Within optB86b-vdW, Cs5TlPo2S (#38) is found to have a ΔH_f of -0.92 eV per atom.